| crystal | symmetry | case | method | remark | result | observed |
|---|---|---|---|---|---|---|
| Li2LuYFe2H12 | P-4m2 | - | DFT-r2SCAN | - | largest principal value of the r2SCAN BTE lattice thermal conductivity tensor at 300 K 5.28 W/(m K) | - |
| ZnCo2O4 | P2/m | - | DFT-r2SCAN | - | largest principal value of the r2SCAN BTE lattice thermal conductivity tensor at 300 K 16.41 W/(m K); r2SCAN lattice thermal conductivity to linear CTE ratio κ_L/α at 300 K 1.03 MW/m | - |
| BiSb3Te6 | R-3m | temperature: 300 | r2SCAN+rVV10 | - | largest principal value of the r2SCAN BTE lattice thermal conductivity tensor at 300 K 1.63 W/(m K); mean κ_lat at 300 K with no phonon–isotope scattering (r2SCAN phonon BTE) 1.29 W/(m K); relative weight of four-phonon processes in the scattering of heat-conducting phonons at 300 K (r2SCAN Boltzmann transport) 7.1 %; Λ_50 at 300 K (phonon BTE, r2SCAN) 30.6 nm; a-axis lattice thermal conductivity at 300 K (r2SCAN, phonon BTE) 1.63 W/(m K); κ_L along b at 300 K (r2SCAN, phonon BTE) 1.63 W/(m K) | thermal conductivity = 1.4 W/(m K) (single crystal, 3.5e+19 carriers per cm³, in the basal plane, 300 K, p-type) |
| CoAlO3 | R3c | temperature: 300, grain: 20 | DFT-r2SCAN | - | largest principal value of the r2SCAN BTE lattice thermal conductivity tensor at 300 K 68.44 W/(m K); mean κ_lat at 300 K with no phonon–isotope scattering (r2SCAN phonon BTE) 60.41 W/(m K); relative weight of four-phonon processes in the scattering of heat-conducting phonons at 300 K (r2SCAN Boltzmann transport) 1.7 %; Λ_50 at 300 K (phonon BTE, r2SCAN) 115.3 nm; a-axis lattice thermal conductivity at 300 K (r2SCAN, phonon BTE) 56.29 W/(m K); κ_L along b at 300 K (r2SCAN, phonon BTE) 56.29 W/(m K) | - |
| MoBe2C2 | P6_3/mmc | temperature: 300 | DFT-r2SCAN | without scattering by electrons | largest principal value of the r2SCAN BTE lattice thermal conductivity tensor at 300 K 77.41 W/(m K); mean κ_lat at 300 K with no phonon–isotope scattering (r2SCAN phonon BTE) 76.63 W/(m K); a-axis lattice thermal conductivity at 300 K (r2SCAN, phonon BTE) 77.41 W/(m K); κ_L along b at 300 K (r2SCAN, phonon BTE) 77.41 W/(m K); lattice thermal conductivity along the c axis at 300 K (BTE, r2SCAN) 42.47 W/(m K) | - |
| Be2PtS3 | P-4m2 | - | DFT-r2SCAN | - | largest principal value of the r2SCAN BTE lattice thermal conductivity tensor at 300 K 60.24 W/(m K) | - |
| CdIn2GeN4 | Pc | - | DFT-r2SCAN | - | largest principal value of the r2SCAN BTE lattice thermal conductivity tensor at 300 K 32.81 W/(m K) | - |
| trigonal YOF | - | temperature: 300 | DFT-r2SCAN | - | largest principal value of the r2SCAN BTE lattice thermal conductivity tensor at 300 K 8.44 W/(m K); mean κ_lat at 300 K with no phonon–isotope scattering (r2SCAN phonon BTE) 7.57 W/(m K); relative weight of four-phonon processes in the scattering of heat-conducting phonons at 300 K (r2SCAN Boltzmann transport) 6.0 %; Λ_50 at 300 K (phonon BTE, r2SCAN) 20.2 nm; a-axis lattice thermal conductivity at 300 K (r2SCAN, phonon BTE) 8.44 W/(m K); κ_L along b at 300 K (r2SCAN, phonon BTE) 8.44 W/(m K) | - |
| MgSc2O4 | Fd-3m | temperature: 300 | DFT-r2SCAN | - | largest principal value of the r2SCAN BTE lattice thermal conductivity tensor at 300 K 23.03 W/(m K); mean κ_lat at 300 K with no phonon–isotope scattering (r2SCAN phonon BTE) 23.31 W/(m K); relative weight of four-phonon processes in the scattering of heat-conducting phonons at 300 K (r2SCAN Boltzmann transport) 3.3 %; Λ_50 at 300 K (phonon BTE, r2SCAN) 114.2 nm; a-axis lattice thermal conductivity at 300 K (r2SCAN, phonon BTE) 23.03 W/(m K); κ_L along b at 300 K (r2SCAN, phonon BTE) 23.03 W/(m K) | - |
| MgCoRhS4 | Imma | temperature: 300 | DFT-r2SCAN | - | largest principal value of the r2SCAN BTE lattice thermal conductivity tensor at 300 K 23.27 W/(m K); mean κ_lat at 300 K with no phonon–isotope scattering (r2SCAN phonon BTE) 22.09 W/(m K); relative weight of four-phonon processes in the scattering of heat-conducting phonons at 300 K (r2SCAN Boltzmann transport) 3.1 %; Λ_50 at 300 K (phonon BTE, r2SCAN) 141.5 nm; a-axis lattice thermal conductivity at 300 K (r2SCAN, phonon BTE) 20.04 W/(m K); κ_L along b at 300 K (r2SCAN, phonon BTE) 23.27 W/(m K) | - |
| CsAu3S2 | P-3m1 | temperature: 300 | DFT-r2SCAN | - | largest principal value of the r2SCAN BTE lattice thermal conductivity tensor at 300 K 0.47 W/(m K); mean κ_lat at 300 K with no phonon–isotope scattering (r2SCAN phonon BTE) 0.39 W/(m K); relative weight of four-phonon processes in the scattering of heat-conducting phonons at 300 K (r2SCAN Boltzmann transport) 40.0 %; Λ_50 at 300 K (phonon BTE, r2SCAN) 3.0 nm; a-axis lattice thermal conductivity at 300 K (r2SCAN, phonon BTE) 0.47 W/(m K); κ_L along b at 300 K (r2SCAN, phonon BTE) 0.47 W/(m K) | - |
| Cu5Sc3Se7 | P3 | temperature: 300 | r2SCAN+rVV10 | - | largest principal value of the r2SCAN BTE lattice thermal conductivity tensor at 300 K 1.09 W/(m K); mean κ_lat at 300 K with no phonon–isotope scattering (r2SCAN phonon BTE) 1.04 W/(m K); relative weight of four-phonon processes in the scattering of heat-conducting phonons at 300 K (r2SCAN Boltzmann transport) 16.1 %; Λ_50 at 300 K (phonon BTE, r2SCAN) 24.6 nm; a-axis lattice thermal conductivity at 300 K (r2SCAN, phonon BTE) 1.09 W/(m K); κ_L along b at 300 K (r2SCAN, phonon BTE) 1.09 W/(m K) | - |
| CsBa2GaTe4 | Pnma | temperature: 300 | r2SCAN+rVV10 | - | largest principal value of the r2SCAN BTE lattice thermal conductivity tensor at 300 K 0.32 W/(m K); mean κ_lat at 300 K with no phonon–isotope scattering (r2SCAN phonon BTE) 0.29 W/(m K); relative weight of four-phonon processes in the scattering of heat-conducting phonons at 300 K (r2SCAN Boltzmann transport) 14.1 %; Λ_50 at 300 K (phonon BTE, r2SCAN) 4.8 nm; a-axis lattice thermal conductivity at 300 K (r2SCAN, phonon BTE) 0.32 W/(m K); κ_L along b at 300 K (r2SCAN, phonon BTE) 0.27 W/(m K) | - |
| Zn2AlTaN4 | I-4 | temperature: 300 | DFT-r2SCAN | - | largest principal value of the r2SCAN BTE lattice thermal conductivity tensor at 300 K 47.80 W/(m K); mean κ_lat at 300 K with no phonon–isotope scattering (r2SCAN phonon BTE) 48.39 W/(m K); relative weight of four-phonon processes in the scattering of heat-conducting phonons at 300 K (r2SCAN Boltzmann transport) 5.3 %; Λ_50 at 300 K (phonon BTE, r2SCAN) 246.8 nm; a-axis lattice thermal conductivity at 300 K (r2SCAN, phonon BTE) 46.18 W/(m K); κ_L along b at 300 K (r2SCAN, phonon BTE) 46.18 W/(m K) | - |
| AgCdGaTe3 | Cm | - | r2SCAN+rVV10 | - | largest principal value of the r2SCAN BTE lattice thermal conductivity tensor at 300 K 1.88 W/(m K) | - |
| Be2GeSiN4 | I-4 | temperature: 300 | DFT-r2SCAN | - | largest principal value of the r2SCAN BTE lattice thermal conductivity tensor at 300 K 110.43 W/(m K); mean κ_lat at 300 K with no phonon–isotope scattering (r2SCAN phonon BTE) 112.30 W/(m K); relative weight of four-phonon processes in the scattering of heat-conducting phonons at 300 K (r2SCAN Boltzmann transport) 1.3 %; Λ_50 at 300 K (phonon BTE, r2SCAN) 249.5 nm; a-axis lattice thermal conductivity at 300 K (r2SCAN, phonon BTE) 89.50 W/(m K); κ_L along b at 300 K (r2SCAN, phonon BTE) 89.50 W/(m K) | - |
| AlSb | F-43m | - | r2SCAN+rVV10 | - | largest principal value of the r2SCAN BTE lattice thermal conductivity tensor at 300 K 56.39 W/(m K) | - |
| Au3InO6 | C2/m | - | DFT-r2SCAN | - | largest principal value of the r2SCAN BTE lattice thermal conductivity tensor at 300 K 3.31 W/(m K) | - |
| Al4Si3O12 | C2/m | temperature: 300 | DFT-r2SCAN | - | largest principal value of the r2SCAN BTE lattice thermal conductivity tensor at 300 K 48.65 W/(m K); mean κ_lat at 300 K with no phonon–isotope scattering (r2SCAN phonon BTE) 29.71 W/(m K); relative weight of four-phonon processes in the scattering of heat-conducting phonons at 300 K (r2SCAN Boltzmann transport) 2.6 %; Λ_50 at 300 K (phonon BTE, r2SCAN) 42.9 nm; a-axis lattice thermal conductivity at 300 K (r2SCAN, phonon BTE) 21.28 W/(m K); κ_L along b at 300 K (r2SCAN, phonon BTE) 48.65 W/(m K) | - |
| TeSe2 | C2 | - | r2SCAN+rVV10 | - | largest principal value of the r2SCAN BTE lattice thermal conductivity tensor at 300 K 3.66 W/(m K); phonon thermal conductivity at 50 nm grain size normalized to the bulk value (r2SCAN with dispersion, 300 K) 68 % | - |
| Cu3In2GaSe6 | C2 | - | DFT-r2SCAN | - | largest principal value of the r2SCAN BTE lattice thermal conductivity tensor at 300 K 5.76 W/(m K) | - |
| CdSnP2 chalcopyrite | - | temperature: 300 | DFT-r2SCAN | - | largest principal value of the r2SCAN BTE lattice thermal conductivity tensor at 300 K 17.53 W/(m K); mean κ_lat at 300 K with no phonon–isotope scattering (r2SCAN phonon BTE) 17.86 W/(m K); relative weight of four-phonon processes in the scattering of heat-conducting phonons at 300 K (r2SCAN Boltzmann transport) 16.6 %; Λ_50 at 300 K (phonon BTE, r2SCAN) 328.2 nm; a-axis lattice thermal conductivity at 300 K (r2SCAN, phonon BTE) 16.90 W/(m K); κ_L along b at 300 K (r2SCAN, phonon BTE) 16.90 W/(m K) | thermal conductivity = 14 W/(m K) (chalcopyrite, 300 K) |
| TlBiS4 | Pcca | temperature: 300 | r2SCAN+rVV10 | - | largest principal value of the r2SCAN BTE lattice thermal conductivity tensor at 300 K 0.96 W/(m K); mean κ_lat at 300 K with no phonon–isotope scattering (r2SCAN phonon BTE) 0.77 W/(m K); relative weight of four-phonon processes in the scattering of heat-conducting phonons at 300 K (r2SCAN Boltzmann transport) 14.0 %; Λ_50 at 300 K (phonon BTE, r2SCAN) 5.2 nm; a-axis lattice thermal conductivity at 300 K (r2SCAN, phonon BTE) 0.96 W/(m K); κ_L along b at 300 K (r2SCAN, phonon BTE) 0.52 W/(m K) | - |
| IrSiSe3 | P-31m | temperature: 300 | r2SCAN+rVV10 | - | largest principal value of the r2SCAN BTE lattice thermal conductivity tensor at 300 K 30.69 W/(m K); mean κ_lat at 300 K with no phonon–isotope scattering (r2SCAN phonon BTE) 21.54 W/(m K); relative weight of four-phonon processes in the scattering of heat-conducting phonons at 300 K (r2SCAN Boltzmann transport) 3.0 %; Λ_50 at 300 K (phonon BTE, r2SCAN) 140.3 nm; a-axis lattice thermal conductivity at 300 K (r2SCAN, phonon BTE) 30.69 W/(m K); κ_L along b at 300 K (r2SCAN, phonon BTE) 30.69 W/(m K) | - |
| ZnIn2SnN4 | Pmn2_1 | temperature: 300, grain: 20 | r2SCAN+rVV10 | - | largest principal value of the r2SCAN BTE lattice thermal conductivity tensor at 300 K 50.20 W/(m K); mean κ_lat at 300 K with no phonon–isotope scattering (r2SCAN phonon BTE) 52.29 W/(m K); relative weight of four-phonon processes in the scattering of heat-conducting phonons at 300 K (r2SCAN Boltzmann transport) 6.0 %; Λ_50 at 300 K (phonon BTE, r2SCAN) 223.0 nm; a-axis lattice thermal conductivity at 300 K (r2SCAN, phonon BTE) 46.10 W/(m K); κ_L along b at 300 K (r2SCAN, phonon BTE) 47.82 W/(m K) | - |
| MgBe4Se5 | Cmc2_1 | - | r2SCAN+rVV10 | - | largest principal value of the r2SCAN BTE lattice thermal conductivity tensor at 300 K 25.39 W/(m K) | - |
| MgAl2O4 spinel | Fd-3m | temperature: 300 | DFT-r2SCAN | - | largest principal value of the r2SCAN BTE lattice thermal conductivity tensor at 300 K 35.80 W/(m K); mean κ_lat at 300 K with no phonon–isotope scattering (r2SCAN phonon BTE) 36.25 W/(m K); relative weight of four-phonon processes in the scattering of heat-conducting phonons at 300 K (r2SCAN Boltzmann transport) 2.7 %; Λ_50 at 300 K (phonon BTE, r2SCAN) 86.9 nm; a-axis lattice thermal conductivity at 300 K (r2SCAN, phonon BTE) 35.80 W/(m K); κ_L along b at 300 K (r2SCAN, phonon BTE) 35.80 W/(m K) | thermal conductivity = 0.15 W/(cm K) (spinel, single crystal, 298 K) |
| ZnGeO3 | Pnma | - | DFT-r2SCAN | - | largest principal value of the r2SCAN BTE lattice thermal conductivity tensor at 300 K 7.21 W/(m K) | - |
| SnMo2O8 | P21/c | temperature: 300 | r2SCAN+rVV10 | - | largest principal value of the r2SCAN BTE lattice thermal conductivity tensor at 300 K 8.87 W/(m K); mean κ_lat at 300 K with no phonon–isotope scattering (r2SCAN phonon BTE) 5.87 W/(m K); relative weight of four-phonon processes in the scattering of heat-conducting phonons at 300 K (r2SCAN Boltzmann transport) 6.0 %; Λ_50 at 300 K (phonon BTE, r2SCAN) 33.9 nm; a-axis lattice thermal conductivity at 300 K (r2SCAN, phonon BTE) 1.56 W/(m K); κ_L along b at 300 K (r2SCAN, phonon BTE) 7.05 W/(m K) | - |
| Na2CaCrRe2B6P12 | Cm | temperature: 300 | DFT-r2SCAN | - | largest principal value of the r2SCAN BTE lattice thermal conductivity tensor at 300 K 23.47 W/(m K); mean κ_lat at 300 K with no phonon–isotope scattering (r2SCAN phonon BTE) 16.94 W/(m K); relative weight of four-phonon processes in the scattering of heat-conducting phonons at 300 K (r2SCAN Boltzmann transport) 3.9 %; Λ_50 at 300 K (phonon BTE, r2SCAN) 86.1 nm; a-axis lattice thermal conductivity at 300 K (r2SCAN, phonon BTE) 23.47 W/(m K); κ_L along b at 300 K (r2SCAN, phonon BTE) 21.91 W/(m K) | - |
| chrisstanleyite Ag2Pd3Se4 | - | temperature: 300 | DFT-r2SCAN | without scattering by electrons | largest principal value of the r2SCAN BTE lattice thermal conductivity tensor at 300 K 1.42 W/(m K); mean κ_lat at 300 K with no phonon–isotope scattering (r2SCAN phonon BTE) 1.22 W/(m K); a-axis lattice thermal conductivity at 300 K (r2SCAN, phonon BTE) 1.23 W/(m K); κ_L along b at 300 K (r2SCAN, phonon BTE) 1.09 W/(m K); lattice thermal conductivity along the c axis at 300 K (BTE, r2SCAN) 1.42 W/(m K) | - |
| BaAu2S2 | I4_1/amd | temperature: 300 | r2SCAN+rVV10 | - | largest principal value of the r2SCAN BTE lattice thermal conductivity tensor at 300 K 1.88 W/(m K); mean κ_lat at 300 K with no phonon–isotope scattering (r2SCAN phonon BTE) 1.58 W/(m K); relative weight of four-phonon processes in the scattering of heat-conducting phonons at 300 K (r2SCAN Boltzmann transport) 19.4 %; Λ_50 at 300 K (phonon BTE, r2SCAN) 9.1 nm; a-axis lattice thermal conductivity at 300 K (r2SCAN, phonon BTE) 1.88 W/(m K); κ_L along b at 300 K (r2SCAN, phonon BTE) 1.88 W/(m K) | - |